Computed values

When a Si vacancy with added 2 H near the interface of HfO2 on Si(001) (3.1 Å into the Si from interface 1, the upper (001) face of Si against HfO2) is calculated with HSE06 (remark: one site in one model; the passivant doesn't stay bonded at the defect; its depth differs with its charge), the net magnetic moment (spin only) in charge state +2 is 0.00 Bohr magnetons.

We ran HSE06 on a Si dangling bond (backed by one Ge, one O and one Si) with added Cl near the interface of SiO2 on Si0.5Ge0.5(001) strained to Si (0.7 Å into the Si0.5Ge0.5 from interface 2) (remark: one site in one model) and found that its net magnetic moment (spin only) in charge state 0 is 0.00 Bohr magnetons, its length of the shortest bond formed by the Cl atom, with Si, charge state 0 is 2.038 angstrom and its Q(Cl) from IAO analysis, charge state 0 is -0.27 e.

When a regular Si-Si bond with added N near the interface of SiO2 on Si(001) (model 2) (1.9 Å into the Si from interface 1) is calculated with HSE06 (remark: one site in one model; the defect moves or rebonds away from this site), the net magnetic moment (spin only) in charge state +1 is 0.00 Bohr magnetons, the length of the shortest bond formed by the N atom, with Si, charge state +1 is 1.695 angstrom and the Q(N) from IAO analysis, charge state +1 is -1.11 e.

When substitutional N on an O site near the amorphous HfO2/amorphous InGaZn4O7 interface (a-HfO2 side, 1.7 Å from interface 2, site with 3 Hf nearest neighbors) is calculated with HSE06 (remark: one site in one model; its depth differs with its charge), the net magnetic moment (spin only) in charge state +2 is 1 Bohr magnetons, the length of the shortest bond formed by the N atom, with O, charge state +2 is 1.350 angstrom, the Q(N) from IAO analysis, charge state +2 is -0.32 e and the max. Hirshfeld spin per atom (N, q = +2) is 0.60 Bohr magnetons.

We ran HSE06 on interstitial O near the interface of amorphous SiO2 on amorphous InGaZnO4 (model 2) (0.4 Å into the amorphous SiO2 from interface 2, bonded to 2 O at charge +2, bonded to 1 Si + 2 Zn at charge -2) (remark: one site in one model) and found that its net magnetic moment (spin only) in charge state -1 is 1 Bohr magnetons, its length of the shortest bond formed by the O atom, with Zn, charge state -1 is 1.898 angstrom, its Q(O) from IAO analysis, charge state -1 is -0.75 e and its max. Hirshfeld spin per atom (O, q = -1) is 0.88 Bohr magnetons.

We ran HSE06 on an N vacancy with added 2 H near the interface of SiO2 on the polar faces of Al0.25Ga0.75N (1.3 Å into the Al0.25Ga0.75N from interface 1, the metal face, (0001), of Al0.25Ga0.75N against SiO2) (remark: one site in one model; the passivant doesn't stay bonded at the defect; the defect moves or rebonds away from this site; its depth differs with its charge) and found that its net magnetic moment (spin only) in charge state +2 is 1 Bohr magnetons and its max. Hirshfeld spin per atom (Ga, q = +2) is 0.43 Bohr magnetons.

When V_O near the HfSiO4/Si(001) interface (interface 2 (lower Si (001) face vs. HfSiO4), 1.2 Å into a-HfSiO4, site with bonds to 1 Hf and 1 Si) is calculated with HSE06 (remark: one site in one model), the net magnetic moment (spin only) in charge state +1 is 1 Bohr magnetons, the minimum Si-Hf distance across the vacancy (q = +1) is 3.99 angstrom and the max. Hirshfeld spin per atom (Si, q = +1) is 0.49 Bohr magnetons.

When N on Si's site near the interface of pseudomorphic Si0.75Ge0.25 on Si(001) (depth 3.1 Å in Si0.75Ge0.25 from interface 1, 4 Si nearest neighbours) is calculated with HSE06 (remark: one site in one model), the net magnetic moment (spin only) in charge state 0 is 1 Bohr magnetons, the length of the shortest bond formed by the N atom, with Si, charge state 0 is 1.828 angstrom, the Q(N) from IAO analysis, charge state 0 is -0.96 e and the max. Hirshfeld spin per atom (Si, q = 0) is 0.48 Bohr magnetons.

When oxygen vacancy (V_O) close to the interface between amorphous Y2O3 and amorphous SiO2 (a-Y2O3 side, 5.3 Å from interface 1, site with 3 Y nearest neighbors) is calculated with HSE06 (remark: one site in one model), the net magnetic moment (spin only) in charge state +2 is 0.00 Bohr magnetons and the R_min(Y-Y) across the vacancy (charge +2) is 3.82 angstrom.

When defect complex of Ge_Ga and H near the interface of amorphous HfO2 on amorphous InGaZnO4 (depth in a-InGaZnO4 = 2.9 Å, relative to interface 1) is calculated with HSE06 (remark: one site in one model), the net magnetic moment (spin only) in charge state 0 is 0.00 Bohr magnetons.

We ran HSE06 on the O interstitial near the interfaces of a Hf0.5Zr0.5O2/SiO2/Si(001) gate stack (interface 4 (lower (001) face of Si, against SiO2), 0.1 Å into the Si, coordinated by 2 Si in charge state 0 and by 2 Si in charge state -2) (remark: one site in one model; the defect moves or rebonds away from this site) and found that its net magnetic moment (spin only) in charge state 0 is 0.00 Bohr magnetons, its length of the shortest bond formed by the O atom, with Si, charge state 0 is 1.601 angstrom and its Q(O) from IAO analysis, charge state 0 is -0.92 e.

We ran HSE06 on a near-interface V_O–N defect in the a-Al2O3/β-Ga2O3(-201) stack (depth in a-Al2O3 = 1.1 Å, relative to interface 1) (remark: one site in one model) and found that its net magnetic moment (spin only) in charge state -1 is 0.00 Bohr magnetons, its length of the shortest bond formed by the N atom, with Al, charge state -1 is 1.795 angstrom and its Q(N) from IAO analysis, charge state -1 is -1.15 e.

When substitutional Ga on an Hf site near the amorphous HfO2/amorphous In3GaZn2O8 interface (a-HfO2 side, 5.8 Å from interface 2, site with 6 O nearest neighbors) is calculated with HSE06 (remark: one site in one model), the net magnetic moment (spin only) in charge state -1 is 0.00 Bohr magnetons, the length of the shortest bond formed by the Ga atom, with O, charge state -1 is 1.862 angstrom and the Q(Ga) from IAO analysis, charge state -1 is 1.05 e.

We ran HSE06 on substitutional Ga on an Al site near the amorphous Al2O3/amorphous InGa3Zn2O8 interface (a-Al2O3 side, 4.8 Å from interface 2, site with 5 O nearest neighbors) (remark: one site in one model) and found that its net magnetic moment (spin only) in charge state 0 is 0.00 Bohr magnetons, its length of the shortest bond formed by the Ga atom, with O, charge state 0 is 1.859 angstrom and its Q(Ga) from IAO analysis, charge state 0 is 1.19 e.

We ran HSE06 on an O vacancy with added H near the interface of Si4O5N2 on Si(001) (4.7 Å into the amorphous Si4O5N2 from interface 1) (remark: one site in one model) and found that its net magnetic moment (spin only) in charge state 0 is 1 Bohr magnetons, its length of the shortest bond formed by the H atom, with Si, charge state 0 is 1.459 angstrom, its Q(H) from IAO analysis, charge state 0 is -0.15 e and its max. Hirshfeld spin per atom (Si, q = 0) is 0.64 Bohr magnetons.

When oxygen vacancy (V_O) close to the interface between amorphous La2O3 and amorphous SiO2 (a-SiO2 side, 4.6 Å from interface 2, site with 2 Si nearest neighbors) is calculated with HSE06 (remark: one site in one model; the defect moves or rebonds away from this site), the net magnetic moment (spin only) in charge state +2 is 0.00 Bohr magnetons and the R_min(Si-Si) across the vacancy (charge +2) is 3.17 angstrom.

When defect complex of an oxygen vacancy and an added sulfur atom near the a-Al2O3/a-In3GaZn2O8 heterointerface (depth in a-Al2O3 = 0.4 Å, relative to interface 1) is calculated with HSE06 (remark: one site in one model; the passivant doesn't stay bonded at the defect; its depth differs with its charge), the net magnetic moment (spin only) in charge state +5 is 1 Bohr magnetons, the length of the shortest bond formed by the S atom, with O, charge state +5 is 1.521 angstrom, the Q(S) from IAO analysis, charge state +5 is 1.28 e and the max. Hirshfeld spin per atom (S, q = +5) is 0.56 Bohr magnetons.

When an adatom of Si on free-standing monolayer phosphorene is calculated with HSE06 (remark: such sites, shapes and spins missed their lab check), the net spin polarization N_↑ − N_↓ in the +1 charge state is 1 Bohr magnetons, the shortest Si–P bond length, charge state +1 is 2.34 angstrom, the elevation of the silicon atom above the sheet's outer plane of atoms with charge +1 is 1.51 angstrom, the Bader charge of the Si atom in charge state +1 is 0.80 e, the net spin polarization N_↑ − N_↓ in the 0 charge state is 0.0 Bohr magnetons and the shortest Si–P bond length, charge state 0 is 2.31 angstrom.

When a vacancy of Mo beside O on Se's site in free-standing monolayer 2H-MoSe2 is calculated with HSE06 (remark: such sites, shapes and spins missed their lab check), the net spin polarization N_↑ − N_↓ in the +1 charge state is 1 Bohr magnetons, the shortest O–Mo bond length, charge state +1 is 1.92 angstrom, the Bader charge of the O atom in charge state +1 is -1.01 e, the shortest O–Mo bond length, charge state 0 is 1.92 angstrom, the Bader charge of the O atom in charge state 0 is -1.01 e and the shortest O–Mo bond length, charge state -1 is 1.92 angstrom.

We ran HSE06 on Ga-on-As substitution close to the Al2O3/In0.5Ga0.5As(001) interface, In0.5Ga0.5As cation-terminated (within the In0.5Ga0.5As layer, 0.7 Å from its lower (001) face (cation-terminated) adjoining Al2O3 at interface 2, first shell 2 Ga + 2 In) (remark: one site in one model; the defect moves or rebonds away from this site) and found that its net magnetic moment (spin only) in charge state +1 is 1 Bohr magnetons, its length of the shortest bond formed by the Ga atom, with O, charge state +1 is 1.897 angstrom, its Q(Ga) from IAO analysis, charge state +1 is 0.56 e and its max. Hirshfeld spin per atom (Ga, q = +1) is 0.25 Bohr magnetons.

When defect complex of Fe_In and H near the interface of amorphous HfO2 on amorphous In2O3 (depth in a-In2O3 = 3.0 Å, relative to interface 1) is calculated with HSE06 (remark: one site in one model), the net magnetic moment (spin only) in charge state +2 is 4 Bohr magnetons and the max. Hirshfeld spin per atom (Fe, q = +2) is 3.48 Bohr magnetons.

We ran HSE06 on the O interstitial near the interfaces of a ZrO2/SiO2/Si(001) gate stack (2.4 Å into the amorphous SiO2 from interface 3, the second interface of SiO2 with ZrO2, bonded to 2 Si at charge 0, bonded to 2 Si at charge -2) (remark: one site in one model; the defect moves or rebonds away from this site) and found that its net magnetic moment (spin only) in charge state 0 is 0.00 Bohr magnetons, its length of the shortest bond formed by the O atom, with Si, charge state 0 is 1.583 angstrom and its Q(O) from IAO analysis, charge state 0 is -0.92 e.

When oxygen interstitial near the heterointerface of an amorphous HfO2 film on amorphous SiO2 (on the a-HfO2 side, 3.4 Å from interface 2, bonds: 2 O at charge +2, 4 Hf at charge -2) is calculated with HSE06 (remark: one site in one model; its depth differs with its charge), the net magnetic moment (spin only) in charge state +2 is 0.00 Bohr magnetons, the d(O–O), shortest bond of the O atom, q = +2 is 1.434 angstrom and the Q(O) from IAO analysis, charge state +2 is -0.01 e.

When P vacancy point defect near the junction of GaAs(001) and In0.5Ga0.5P lattice-coherent with it in the plane (0.7 Å from interface 1 on the In0.5Ga0.5P side, at a site with 3 Ga and 1 In nearest neighbours) is calculated with HSE06 (remark: one site in one model), the net magnetic moment (spin only) in charge state -2 is 1 Bohr magnetons, the minimum Ga-In distance across the vacancy (q = -2) is 2.75 angstrom and the max. Hirshfeld spin per atom (Ga, q = -2) is 0.28 Bohr magnetons.